Simulation summary

## gas-phase dissociation CrCpF⁺ → CrF + Cp⁺
ωB97M-V//ωB97X-D3(BJ) results
remark: not checked against measurements
dissociation energy D_0: 4.42 eV